| Crystal | System | Method | Remark | Result |
|---|---|---|---|---|
| pristine (111) facet of Al | ordered monolayer of the phosphonic acid C8H19O3P (R-PO(OH)2 → RPO3* + H2, R = octyl), surface density 4.84 molecules per nm², 1 in each cell | optB88-vdW on rev-vdW-DF2 geometries | this kind of calculation missed its lab check; such changes were mostly too negative; noisy by about 0.05 eV; a thicker slab binds a little more weakly; the molecules pull a cation off the surface, and may etch it | change in work function on coating -1.76 eV |
| bare Ta(110) | ordered monolayer of the alkyne C14H26 (R-C≡CH → RCC* + ½ H2, R = dodecyl), 5.21 molecules per nm², 2 per cell | BEEF-vdW on rev-vdW-DF2 geometries | this kind of calculation missed its lab check; such changes were mostly too negative | change in work function on coating -0.83 eV |
| rutile SnO2, clean (110) surface | ordered monolayer of the amine C4H11N (R-NH2 → RNH2*, R = butyl), surface density 3.11 molecules per nm², 2 in each cell | r2SCAN+rVV10 on rev-vdW-DF2 geometries | this kind of calculation missed its lab check; sensitive to the slab's thickness; such changes were mostly too negative | change in work function on coating (the step in the vacuum level, with no band bending) -2.46 eV |
| bare monoclinic ZrO2(001) | ordered monolayer of the carboxylic acid C7H6O2 (R-COOH → RCOO* + H*, R = phenyl, H* on a surface anion), 2.48 molecules per nm², 2 per cell | BEEF-vdW on rev-vdW-DF2 geometries | this kind of calculation missed its lab check; such changes were mostly too negative; the surface may rebuild to a lower form; includes a rearrangement of the surface | change in work function on coating (the step in the vacuum level, with no band bending) -1.75 eV |
| clean TiC(100) | ordered monolayer of the thiol C6H6S (R-SH → RS* + ½ H2, R = phenyl), surface density 3.06 molecules per nm², 2 in each cell | optB88-vdW on rev-vdW-DF2 geometries | this kind of calculation missed its lab check; such changes were mostly too negative; noisy by about 0.05 eV | change in work function on coating -1.43 eV |
| bare WC(0001), ending in W | ordered monolayer of the carboxylic acid C7H6O2 (R-COOH → RCOO* + ½ H2, R = phenyl), surface density 3.9 molecules per nm², 2 in each cell | BEEF-vdW on rev-vdW-DF2 geometries | this kind of calculation missed its lab check; such changes were mostly too negative; a carboxylate has bent over, and binds through its carbon too; a ring has leant over, and binds through its carbons | change in work function on coating -1.34 eV |
| bare CoSi2(111), ending in a Si-Co-Si trilayer | ordered monolayer of the phosphonic acid C4H11O3P (R-PO(OH)2 → RPO3H* + ½ H2, R = butyl), surface density 3.28 molecules per nm², 2 in each cell | BEEF-vdW on rev-vdW-DF2 geometries | this kind of calculation missed its lab check; such changes were mostly too negative; a proton has passed between the heads, so the equation gives their average form; includes a rearrangement of the surface | change in work function on coating -2.53 eV |
| pristine (111) facet of Rh | ordered monolayer of the thiol C11H22S (R-SH → RS* + ½ H2, R = undec-10-enyl), surface density 4.6 molecules per nm², 2 in each cell | optB88-vdW on rev-vdW-DF2 geometries | this kind of calculation missed its lab check; such changes were mostly too negative; noisy by about 0.05 eV | change in work function on coating -1.38 eV |